DFT results

1. HgMgSi2P4 (space group I-4): r2SCAN shifted to the HSE06 gap refractive index at 589 nm (across c) 3.51, refractive index at 589 nm (along c) 3.44
2. La2NIBr2 (space group C2/m): r2SCAN+rVV10 shifted to the HSE06 gap refractive index at 589 nm (at 12° from a) 2.23, refractive index at 589 nm (along b) 2.27, refractive index at 589 nm (at 40° from c) 2.30
3. Nb3SeBr7 (space group P3m1): r2SCAN+rVV10 shifted to the HSE06 gap refractive index at 589 nm (across c) 2.45, refractive index at 589 nm (along c) 3.07
4. Zn4CsSbO7 (space group P63mc): r2SCAN shifted to the HSE06 gap refractive index at 589 nm (across c) 2.03, refractive index at 589 nm (along c) 2.05
5. C16H18CuO10 (space group P-1): r2SCAN+rVV10 shifted to the HSE06 gap refractive index at 589 nm (nearly perpendicular to the bc plane) 1.52, refractive index at 589 nm (at 17° from c) 1.79, refractive index at 589 nm (at 38° from b) 1.98
6. PaTlOS2 (space group P4/mmm): r2SCAN shifted to the HSE06 gap refractive index at 589 nm (across c) 3.20, refractive index at 589 nm (along c) 2.61
7. Mn3CoO8 (space group R-3m): r2SCAN+U+rVV10 shifted to the HSE06 gap refractive index at 589 nm (across c) 2.96, refractive index at 589 nm (along c) 2.32
8. Nb2TiBaO8 (space group C2/m): r2SCAN shifted to the HSE06 gap refractive index at 589 nm (along b) 1.97, refractive index at 589 nm (nearly perpendicular to the bc plane) 1.98, refractive index at 589 nm (at 4° from c) 2.01
9. CaKI2Br (space group P21/m): r2SCAN+rVV10 shifted to the HSE06 gap refractive index at 589 nm (at 6° from a) 1.83, refractive index at 589 nm (nearly perpendicular to the ab plane) 1.84, refractive index at 589 nm (along b) 1.86
10. TiCr3Na3Se8 (space group R-3m): r2SCAN shifted to the HSE06 gap refractive index at 589 nm (across c) 3.28, refractive index at 589 nm (along c) 3.02
11. Tl2YNpO8 (space group Cmmm): r2SCAN shifted to the HSE06 gap refractive index at 589 nm (along a) 2.45, refractive index at 589 nm (along b) 2.17, refractive index at 589 nm (along c) 2.44
12. U2PbSrO8 (space group R-3m): r2SCAN shifted to the HSE06 gap + spin-orbit coupling refractive index at 589 nm (across c) 2.56, refractive index at 589 nm (along c) 2.50
13. Na2NbI6 (space group R-3): r2SCAN+rVV10 shifted to the HSE06 gap refractive index at 589 nm (across c) 2.50, refractive index at 589 nm (along c) 2.67
14. KLiPuSe3 (space group Cmcm): r2SCAN+rVV10 shifted to the HSE06 gap refractive index at 589 nm (along a) 2.50, refractive index at 589 nm (along b) 2.55, refractive index at 589 nm (along c) 2.29
15. C10H21NO3 (space group P21): r2SCAN+rVV10 shifted to the HSE06 gap refractive index at 589 nm (at 3° from c) 1.59, refractive index at 589 nm (along b) 1.60, refractive index at 589 nm (nearly perpendicular to the bc plane) 1.60
16. ZnBi2S4 (space group C2/m): r2SCAN shifted to the HSE06 gap refractive index at 589 nm (nearly perpendicular to the ab plane) 3.44, refractive index at 589 nm (at 5° from a) 3.69, refractive index at 589 nm (along b) 3.85
17. K3InPa2Te6 (space group C2/m): r2SCAN+rVV10 shifted to the HSE06 gap refractive index at 589 nm (at 20° from c) 2.64, refractive index at 589 nm (at 37° from a) 2.81, refractive index at 589 nm (at 20° from b) 3.12
18. USr2K2O6 (space group C2/m): r2SCAN shifted to the HSE06 gap + spin-orbit coupling refractive index at 589 nm (perpendicular to the ab plane) 1.72, refractive index at 589 nm (along a) 1.79, refractive index at 589 nm (along b) 1.81
19. PuCdK2S4 (space group P2/m): r2SCAN+rVV10 shifted to the HSE06 gap refractive index at 589 nm (along a) 2.12, refractive index at 589 nm (along b) 2.31, refractive index at 589 nm (perpendicular to the ab plane) 2.27
20. Ni-lizardite (nickel silicate hydroxide): r2SCAN+U+rVV10 shifted to the HSE06 gap refractive index at 589 nm (across c) 1.68, refractive index at 589 nm (along c) 1.69
21. C2PCl9 (space group R-3m): r2SCAN+rVV10 shifted to the HSE06 gap refractive index at 589 nm (across c) 1.94, refractive index at 589 nm (along c) 1.82
22. EuRb3Sb2O6 (space group P-3m1): r2SCAN shifted to the HSE06 gap refractive index at 589 nm (across c) 1.97, refractive index at 589 nm (along c) 1.83
23. TaCuF6 (space group I4/m): r2SCAN shifted to the HSE06 gap refractive index at 589 nm (across c) 1.87, refractive index at 589 nm (along c) 1.72
24. cotunnite (PbCl2) (space group Pnma): r2SCAN+rVV10 shifted to the HSE06 gap refractive index at 589 nm (along a) 2.26, refractive index at 589 nm (along b) 2.33, refractive index at 589 nm (along c) 2.26; vs observed: refractive index 2.217 (293 K), refractive index 2.217 (cotunnite, at 589 nm)
25. Ag2UO8Se2 (space group P21/c): r2SCAN shifted to the HSE06 gap refractive index at 589 nm (at 20° from c) 1.99, refractive index at 589 nm (along b) 2.00, refractive index at 589 nm (at 30° from a) 2.03
26. NaCm(SO4)2 (space group P-1): r2SCAN shifted to the HSE06 gap refractive index at 589 nm (at 17° from c) 1.64, refractive index at 589 nm (at 10° from b) 1.65, refractive index at 589 nm (at 13° from a) 1.68
27. calcium pentafluoroaluminate (space group P212121): r2SCAN shifted to the HSE06 gap refractive index at 589 nm (along a) 1.43, refractive index at 589 nm (along b) 1.42, refractive index at 589 nm (along c) 1.43
28. NiZnPbO4 (space group Imma): r2SCAN+U shifted to the HSE06 gap refractive index at 589 nm (along a) 2.27, refractive index at 589 nm (along b) 2.27, refractive index at 589 nm (along c) 2.35
29. AmTeO5 (space group P-1): r2SCAN shifted to the HSE06 gap refractive index at 589 nm (at 34° from c) 2.17, refractive index at 589 nm (at 56° from a) 2.23, refractive index at 589 nm (at 34° from a) 2.53
30. TlNd(SeO4)2 (space group C2/m): r2SCAN shifted to the HSE06 gap refractive index at 589 nm (along b) 1.72, refractive index at 589 nm (nearly perpendicular to the bc plane) 1.72, refractive index at 589 nm (at 7° from c) 1.77
31. Cs4HTeI (space group I4mm): r2SCAN+rVV10 shifted to the HSE06 gap refractive index at 589 nm (across c) 1.97, refractive index at 589 nm (along c) 1.98
32. vanadium dioxyfluoride (space group P1): r2SCAN shifted to the HSE06 gap refractive index at 589 nm (at 36° from a) 2.06, refractive index at 589 nm (at 19° from b) 2.26, refractive index at 589 nm (at 17° from c) 2.53